Simulation summary

At the r²SCAN+rVV10 level, La$_{2}$ZnNiS$_{5}$ [I4/mmm, no. 139] shows an E$_{form}$ of -1.5 eV atom⁻¹. According to DFT-r2SCAN, the (1 0 0) facet of PdGeO$_{4}$ [I4$_{1}$md, no. 109] has a surface energy σ of 1.2 J/m^2.